Computed values

According to r2SCAN ΔSCF, As_N–Liᵢ in wurtzite gallium(III) nitride in P6₃mc, no. 186 (charge +1, atom: Li with 3 N at 1.98 to 2.00 Å, 6 Ga at 2.35 to 2.45 Å and 1 As at 2.56 Å, part of the defect) (remark: such values missed their lab check, which had only other elements) has a core-level Li 1s binding-energy shift (relative to Li on Ga's site at charge -2) of 3.81 eV, an initial-state part of the Li 1s shift (relative to Li on Ga's site at charge -2) of 4.32 eV and a final-state (screening) part of the Li 1s shift (relative to Li on Ga's site at charge -2) of -0.51 eV.
At the r2SCAN ΔSCF level, Ge_Si–Liᵢ in α-quartz silicon dioxide (charge +1, atom: Li with 4 O at 1.93 to 1.98 Å and 2 Si at 2.56 to 2.59 Å, part of the defect) (remark: such values missed their lab check, which had only other elements) shows a core-level Li 1s binding-energy shift (relative to interstitial Li at charge +1) of -0.13 eV, an initial-state part of the Li 1s shift (relative to interstitial Li at charge +1) of -0.10 eV and a final-state (screening) part of the Li 1s shift (relative to interstitial Li at charge +1) of -0.03 eV.
According to HSE06 ΔSCF on r2SCAN geometries, Ag_Zn–Liᵢ in wurtzite zinc(II) oxide (charge 0, atom: Li with 3 O at 1.84 to 1.98 Å, 5 Zn at 2.42 to 2.64 Å and 1 Ag at 2.51 Å, part of the defect) (remark: such values missed their lab check, which had only other elements) has a core-level Li 1s binding-energy shift (relative to Li on Zn's site at charge -1) of 1.82 eV.